First-principles data

compound	symmetry	case	method	remark	iron–antimony distance for the 4 closest antimony neighbors [Å]	force constant k of the Fe–Sb stretch (4 nearest Sb atoms) [eV/Å²]
AlSb (aluminum antimonide)	F-43m, #216	Fe(Al) defect, uncharged, 5 unpaired e⁻	DFT (PBEsol)	its small supercell probably lowers the symmetry	2.58	4.8